Computed values

DD-PBE0 on HSE06 geometries gives gold replacing gallium (Au_{Ga}) in gallium(III) phosphide (charge +1, spin 3/2, about Td symmetry, nucleus: P with 4 Ga at 2.36 Å, 9.74 Å from the atom with the most spin, mean of 12 alike) (remark: the ground state is unsure) a Voronoi spin population of the atom of 0.011 electrons.
r2SCAN+rVV10 predicts that the reaction Al-N + H2 → Al-H + H-N of one molecule with one Al-N bond in Al3O3N glass (after reaction, 1.97 Å bond chosen as representative, attacked site AlO_3N_2, leaving N bound to 4 Al at 88°, 98° and 124° to the reacting bond) (remark: a learned potential made the glass; other bonds change too) has a net charge on the attacked Al by Bader partitioning of 2.41 e, a Bader charge q(N) of the leaving atom of -1.98 e, a Bader charge on the attacking H atom of the molecule of -0.78 e and a net Bader charge on the transferring H of 0.34 e.
binary-encounter-Bethe (BEB) theory on G0W0 levels//ωB97X-D3(BJ) predicts that gaseous HfCp2Br2 (name: dibromobis(cyclopentadienyl)hafnium) (remark: not checked against measurements) has a peak electron-impact total ionization cross section (TICS) of 37.3 Å² and an incident electron energy at maximum ionization cross section of 67 eV.
PBEsol ΔSCF on r2SCAN+rVV10 geometries predicts that an Al atom (in C3H11AlNO3; bonded to H, O and N, and to O of the surface) of the adsorbed product of the step O-AlH2(NMe3)* + O3 → O-AlH(NMe3)(OOOH)* (earlier: AlH3(NMe3) binds at O-H and loses H as H2) on α-cristobalite SiO2(101) with 4.9 Q³ silanols/nm² (θ = 0.61 nm⁻²) (remark: not checked against measurements; the product may have lower forms) has a core-level Al 2p3/2 binding-energy shift (relative to Al bonded to 3 H and N in gaseous AlH3(NMe3)) of 1.40 eV.
DFT (r2SCAN) predicts that the oxygen-boron pair (O_{N}–B_{N}) in h-boron nitride in No. 194 (at the measured lattice, charge +1, atom: O with 3 B at 1.46 to 1.52 Å, part of the defect) has a ground-state Bader charge of O of -1.63 e.
hybrid DFT (HSE06) gives Nb on Zr's site next to a vacancy of O in monoclinic ZrO2 in P21/c (in its lowest form at each charge) (remark: its two charges lie on unlike sites or axes; not checked against measurements) a (+1/0) level relative to the valence band maximum of 3.93 eV, a pressure coefficient of the (+1/0) transition level relative to the valence band maximum of 14 meV/GPa and a d(EC − ET)/dp, +1/0 level of -17 meV/GPa.
rev-vdW-DF2 predicts that an ordered monolayer of the aminosilane C8H21NSi (O-H* + R-SiMe2(NMe2) → O-SiMe2R* + HNMe2, R = butyl) on hydroxylated α-Al2O3(1-102), with 4.1 terminal OH and 4.1 bridging OH per nm² (2.74 molecules per nm², 2 per cell) (remark: not checked against measurements) has an average reaction energy per adsorbate (uncoated surface and gas as reference, negative = favourable) of -1.07 eV and a ΔE_rxn per unit area (vs uncoated surface + gas, negative if exothermic) of -2.9 eV/nm².
r2SCAN+rVV10 predicts that the reaction CoCp(CO)2 → Co(C5H5)(CO)* + CO* (dissociative adsorption) on bare Ti(0001) (1.19 nm² cell) (remark: this method missed its lab check on barriers; r2SCAN+rVV10's magnetism here may be an artefact) has a transition-state energy relative to the separated reactants of -6.59 eV and an Ea,rev of 0.10 eV.
harmonic transition-state theory on r2SCAN+rVV10//rev-vdW-DF2 predicts that *CH3CH2I → *C2H5 + *I on Mo(110) predosed with chlorine to 8.9 atoms nm⁻² (A = 1.12 nm²) (remark: the same calculation in rev-vdW-DF2 missed its lab check on clean surfaces' barriers; the barrier may be too high, as the path starts above the reactants' lowest state; the saddle is mainly another motion than the bond's breaking) has a log10(k1/s⁻¹), forward step, T = 200 °C of -1.1, a log10(k1/s⁻¹), forward step, T = 300 °C of 1.2, a log10(k1/s⁻¹), forward step, T = 400 °C of 2.8 and a log₁₀ of the reaction probability per gas-surface collision at 300 °C, without blocking by the layer of -12.1.
optB88-vdW on rev-vdW-DF2 geometries gives an ordered monolayer of the thiol C18H38S (R-SH → RS* + ½ H2, R = octadecyl) on bare W(110) surface (1-molecule cell, 3.54 molecules/nm²) (remark: not checked against measurements; noisy by about 0.05 eV) a surface work function prior to functionalisation of 5.07 eV.
HSE06 + one-dimensional multiphonon theory predicts that C on As's site next to a vacancy of As in zinc-blende GaAs in F-43m (net spin 1 μB at charge -1 and 0 μB at charge -2) (remark: one charge is never the lowest (negative U); the pair isn't bound at some charges; one vibration describes it poorly; such values missed their lab check badly, and real capture can be far faster) has a direct non-radiative multiphonon capture cross-section for electrons at room temperature, defect initially in charge state -1 of 4.2e-16 cm², a direct non-radiative multiphonon capture cross-section for electrons at 150 K, defect initially in charge state -1 of 3.1e-17 cm², a direct non-radiative multiphonon capture cross-section for electrons at 450 K, defect initially in charge state -1 of 9e-16 cm², a direct multiphonon rate coefficient for electron capture at room temperature into the defect with initial charge q = -1 of 2e-08 cm³/s and an Eσ for electron capture near 300 K, initial charge state q = -1 of 0.06 eV.
r2SCAN-D4/SMD//B3LYP-D4 gives the splitting of the silicon model compound Si(SiH3)(OH)2-SiH3 at the Si-Si bond by the OH⁻ anion in water (6 additional explicit water molecules, 1 M etchant, associative mechanism) (remark: this method missed its lab check) a G(reactant complex) − G(separated reactants) at 25 °C of -30.3 kJ mol⁻¹, a Gibbs energy change at 25 °C on going from the separated reactants to transition state 1 (Si-O formation accompanied by 2 H transfers) of 26.4 kJ mol⁻¹, a free energy of intermediate 1 (adduct) at 25 °C with respect to the separated reactants of 4.6 kJ mol⁻¹, a Gibbs free energy of TS2 (Si–Si bond cleavage) relative to the separated reactants at 25 °C of 12.5 kJ mol⁻¹, a G(INT2) − G(separated reactants) at 25 °C (bond broken, new group on the center) of -21.3 kJ mol⁻¹ and a Gibbs free energy of TS3 (H transfer) relative to the separated reactants at 25 °C of -26.1 kJ mol⁻¹.
r2SCAN+rVV10 gives the reaction Li* + F* + en(g) → Li vacancy + LiF(en)(g) (en = ethylenediamine) at a top Li atom (originally bonded to 5 F) on (100)-oriented LiF surface (cell area 1.18 nm²) (remark: not checked against measurements) a total reaction energy per atom removed of 2.78 eV.
LAK on r2SCAN geometries gives an O atom (bonded to 3 In and 1 Zn; 3.36 Å from the defect) at an O vacancy with one H 2.8 Å away (charge -1; as H on metal; the missing O was bonded to 3 In; the metals nearest to the vacant site are In at 1.5 Å, In at 1.9 Å, In at 2.3 Å, In at 2.8 Å and In at 3.4 Å) in non-crystalline In-Zn oxide of metal composition In:Zn = 5:1 (remark: such values missed their lab check; a learned potential made the glass; metals trap two of the electrons, and in HSE06 such forms are almost never as stable as charge +1; the sign means little, as η is near 1) a ¹⁷O quadrupolar coupling constant C_Q of -2.10 MHz.
B3LYP-D4/C-PCM with no outer waters predicts that [Hf(C6H5O3)(OH)(H2O)4]2+ (solvent: water) (pentagonal bipyramidal, singlet, ligand bound by 1 carbonyl O and 1 phenolic O; ligand, in any protonation state: maltolate) has a maximum harmonic frequency ω_max of 3904 cm^-1.
harmonic transition-state theory on rev-vdW-DF2 predicts that the reaction SiH2I2* → SiHI2* + H* on Si-terminated C54-TiSi2(111) precovered with 3.7 N(CH3)2 per nm² (1.36 nm² cell) (remark: this method missed its lab check on clean surfaces' barriers) has a log₁₀ of the reaction probability per gas-surface collision at 300 °C, without blocking by the layer of -8.2.